First-principles data

Formula & System & Theory & Remark & Isotropic HFCC for lanthanum-139 [MHz] & Anisotropic ¹³⁹La hyperfine coupling constant b (A∥ = a + 2b) [MHz] \\
\hline
A-La2O3 & F(O)–Sr(La) complex, charge +1, spin 1/2, on the O site with 6 La at a mean 2.73 Å, about C1 symmetry, nucleus: La with 7 O at 2.29 to 2.82 Å, 2.82 Å from the atom with the most spin & DD-PBE0 on HSE06 geometries & a lower, rearranged state exists; the isotropic part lacks core polarization & -23.9 & 7.30 \\